Compound; Case; Functional; Remark; a_iso(⁶⁷Zn) [MHz]; Smallest-magnitude principal component of the zinc-67 hyperfine interaction [MHz]; Zinc-67 principal hyperfine parameter A of intermediate magnitude [MHz]; ⁶⁷Zn HFC tensor principal value of greatest magnitude [MHz]
amorphous InGaZnO4 (cooled at 270 K/ps); "Zn atom (neighbours O at 1.96, 2.03, 2.05 and 2.07 Å; H at 1.74 Å; nearest metal Zn at 2.74 Å; 1.74 Å from the defect) at interstitial H (charge 0; as H on metal; nearest metals Zn at 1.7 Å, In at 2.1 Å, Ga at 2.7 Å, Zn at 2.8 Å and Ga at 3.0 Å)"; HSE06 on r2SCAN geometries; "a learned potential made the glass; the structure isn't a minimum in HSE06; the isotropic part lacks core polarization; this form is never the stable one in HSE06"; -26.3; -10.2; -31.6; -37.2